transition-state theory on optB88-vdW//r²SCAN+rVV10 gives the reaction O-H* + Mo(MeCp)(CO)2(NO) → O-Mo(CO)2(NO)* + MeCpH (Mo(MeCp)(CO)2(NO) = dicarbonyl(methylcyclopentadienyl)(nitrosyl)molybdenum) at a full inhibitor layer of bis(dimethylamino)dimethylsilane (bound by SiMe2(NMe2)2 + H* → SiC4H12N* + C2H7N; 2.1 per nm²) on amorphous SiO2 with 4.1 OH per nm² (1.45 nm² cell, gas at 10 Pa) (remark: not checked against measurements; from a constrained structure, not a true saddle; one patch of a glass that a learned potential made; the slab has a lower form; with estimated vibrations) an Arrhenius activation energy at 250 °C, relative to the adsorbed state of 1.80 eV, a log k (base 10, k in s⁻¹) for the surface reaction from the adsorbed state at 250 °C of -4.5, a log10(k_rev/s⁻¹) at 250 °C of 3.6 and a decadic logarithm of the reaction probability per incident molecule at 250 °C of -13.7.
transition-state theory on HSE06-D3(BJ)//r²SCAN+rVV10 gives methoxo(methyl)bis(methylcyclopentadienyl)hafnium adsorbed on a full inhibitor layer of ethanol (bound by EtOH + OH* → C2H5O* + H2O; 5.9 per nm²) on amorphous HfO2 film surface with an areal OH density of 6.7/nm² (1.19 nm² periodic slab, gas held at 10 Pa) (remark: not checked against measurements; one patch of a glass that a learned potential made; with estimated vibrations) a log10 of the equilibrium fractional coverage of the molecular (non-dissociated) precursor state at 250 °C, ignoring its reactions of -7.0.
optB88-vdW//r²SCAN+rVV10 predicts that the reaction Si2Cl6 → Si(SiCl3)Cl2* + Cl* at a full inhibitor layer of butanethiol (bound by BuSH → C4H9S* + ½ H2; 5.6 per nm²) on bare TiN(100) (1.78 nm² cell) (remark: not checked against measurements; from a constrained structure, not a true saddle; the reference layer relaxed to a lower form) has a transition-state energy relative to the separated reactants of 3.03 eV, an activation barrier relative to the adsorbed state of 3.57 eV and a TS energy on the inhibited surface relative to that on the uninhibited surface, each at its best site of 5.89 eV.
r²SCAN+rVV10 gives the reaction [C3H2N2]H* + HfCl4 → [C3H2N2]HfCl3* + HCl at a full inhibitor layer of imidazole (bound by imidazole → C3H3N2* + ½ H2; 6.1 per nm²) on clean (110) surface of tungsten (surface cell area 1.48 nm²) a d(H–Cl) of the reacting pair at the TS of 1.32 Å, a d(Hf–N) of the reacting pair at the TS of 2.12 Å, a d(N–H) of the reacting pair at the TS of 2.17 Å and a d(Hf–Cl) of the reacting pair at the TS of 2.93 Å.